We ran r2SCAN+rVV10 with HSE06 band edges on substitutional Fe on the Cd site (Fe_Cd) in wurtzite CdS (remark: this method missed its lab check) and found that its maximum stable charge state, q_max is 1 e and its lower limit of the stable charge states is 0.00 e.